Formula, Space group, Theory, Remark, Result
ordered Cd0.5Zn0.5Te, #115, PBE0, -, calculated E_g^dir 2.508 eV
ordered Ga0.5In0.5N, #122, DFT (r2SCAN), doubtful: it includes the strain energy of another functional's geometry, E_form -0.3 eV/atom